A neutral Si vacancy defect in potassium hexahydridosilicate (K$_2$SiH$_6$) (space group Fm$\bar{3}$m) (simulation box of 36 atoms) was studied in B1WC, where its calculated width of the largest electronic gap close to E$_F$ equals 3.032 eV and its calculated gap between the highest occupied and lowest unoccupied levels equals 3.032 eV. A (001) film of Pd2Au4In3 (about 8 Å thick (on the ordered crystal's own axes), with Sn for the outermost In) was studied in HSE06, where its calculated band gap equals 0.0 eV. Within PBEsol, AlNiRuMg (space group F$\bar{4}$3m) (remark: without LO-TO splitting) is found to have an ω$_{max}$(Γ) of 352 cm^-1. The (100) facet of Ga$_4$InAs$_2$Sb$_3$ (space group I$\bar{4}$m2) (film 4.3 angstroms in thickness) was studied in HISS, where its valence band maximum below the vacuum level equals 5.2 eV. Within HSE06, an Al atom occupying a Zn lattice site in Zn$_4$ZrHf (space group F$\bar{4}$3m) (1 in every 16 substituted) is found to have a ΔE$_{sub}$ of -0.7 eV. The (110) facet of MoGeO$_4$ (space group I4$_1$md) (film 4.5 angstroms in thickness) was studied in PBEsol, where its valence band maximum below the vacuum level equals 6.6 eV. BiNi$_2$ZrSc$_4$ (space group Fmmm) was studied in PBEsol, where its electronic density of states near the Fermi level (within about 0.4 eV) equals 1.107 states/eV per atom. Zn$_3$HgSe$_4$ (space group Pmn2$_1$) was studied in PBEsol, where its ΔE$_f$ equals -0.5 eV per atom. Within r²SCAN, a neutral O vacancy (next to 2 Cr and 1 Zr) in ZrTaCr2O8 (space group Cmmm) (24-atom cell) is found to have an electronic density of states near the Fermi level (within about 0.4 eV) of 0.012 states/eV per atom, a total spin moment m$_s$ of the cell of 12 Bohr magnetons and a largest on-site spin moment of 2.512 Bohr magnetons. An Ir atom occupying a Pt lattice site in Al$_3$PtY$_4$ (space group Pmm2) (1 in every 4 substituted) was studied in r²SCAN, where its cell parameter a equals 3.903 angstrom, its unit-cell parameter b equals 4.399 angstrom, its length of lattice vector c equals 11.25 angstrom, its ⟨d⟩ from the doped site to its 9 NNs equals 2.924 angstrom and its ΔV$_{atom}$/V$_{atom}$ equals -0.150 %. Within PBEsol, a Bi atom occupying a Sn lattice site (site 2 of 2) in SnGe$_5$ (space group P1) (1 in every 6 substituted) is found to have an electronic density of states near the Fermi level (within about 0.4 eV) of 0.145 states/eV per atom. An atomically thin sheet of Ga$_2$TeSe was studied in LDA, where its E$_{vac}$ − E$_{CBM}$ equals 4.3 eV. Within N12-SX, a thin film exposing the (11$\bar{2}$0) face of TlScGeCl$_6$ (thickness ≈ 10 Å, indices referred to the ordered cell) is found to have a valence band maximum below the vacuum level of 7.1 eV. A neutral Pt vacancy (site 2 of 3) in Mg2Pt5Au (space group Pbam) (32-atom cell) was studied in PBEsol, where its electronic density of states near the Fermi level (within about 0.4 eV) equals 0.727 states/eV per atom. Within r²SCAN, Sn$_2$HgMgAs$_4$ (space group I$\bar{4}$) is found to have a cell parameter a of 6.127 angstrom and a length of lattice vector c of 11.96 angstrom. The (010) facet of Al$_4$CoTi (space group Amm2) (film 5.9 angstroms in thickness) was studied in HSE06, where its workfunction equals 4.3 eV. Within N12, Ir$_4$P$_5$N$_3$ (space group P1) is found to have a ΔE$_f$ of -0.2 eV per atom. The (100) facet of NiCaSi$_3$ (space group I4mm) (film 8.1 angstroms in thickness) was studied in r²SCAN, where its workfunction equals 4.1 eV. The (010) surface of BeZnS2 (space group Cm) (3.6 Å film) was studied in HSE06, where its calculated band gap equals 4.8 eV. Within PET-OMAD-S+D3(BJ) (machine-learned potential), an atomically thin sheet of BiScTe$_3$ (space group R3m) (1 layer thick) is found to have a ΔE$_f$ of -0.6 eV per atom. Within r²SCAN+rVV10, the (110) surface of Cs2NaFeCl6 double perovskite (space group Fm-3m) (10.9 Å film) is found to have a largest on-site spin moment of 4.069 Bohr magnetons. Within HSEsol, the (100) facet of K$_3$F$_2$Br (space group Immm) (film 10.7 angstroms in thickness) is found to have a calculated band gap of 4.6 eV. Within HISS, a Ni atom occupying an Au lattice site (4-fold site) in Au$_3$BaGe (space group C2/m) (1 in every 18 substituted) is found to have an electronic density of states near the Fermi level (within about 0.4 eV) of 0.310 states/eV per atom. A thin film exposing the (0001) face of cobalt (Co) (around 10 angstroms thick, outermost cobalt swapped out for rhodium) was studied in r²SCAN, where its electronic density of states near the Fermi level (within about 0.2 eV) equals 0.923 states/eV per atom, its degree of spin polarisation around E$_F$ equals -51.39 % and its largest on-site spin moment equals 2.047 Bohr magnetons.